DFT results

the reaction Mo(Cp)* → Mo* + (Cp)* on Mo(110) was studied in rev-vdW-DF2 (remark: this method missed its lab check), where its activation barrier from the adsorbed reactant equals 0.15 eV.

Within rev-vdW-DF2, the bond scission of adsorbed BHCl that gives BH* and Cl* on nickel (111) (remark: this method missed its lab check; the saddle has no imaginary mode on a rigid slab) is found to have an activation barrier from the adsorbed reactant of 0.46 eV.

Within optB88-vdW//rev-vdW-DF2, the reaction TaI* → Ta* + I* on N-terminated ε-TaN(10-11) (remark: the same calculation in rev-vdW-DF2 missed its lab check) is found to have an activation barrier from the adsorbed reactant of 0.37 eV.

Within RPBE//rev-vdW-DF2, CO(ads) → C(ads) + O(ads) on CoSi2(110) with Co/Si termination (remark: a much lower path may exist) is found to have an activation barrier from the adsorbed reactant of 2.39 eV and an energy of the transition state relative to the gas-phase reactant of 1.00 eV.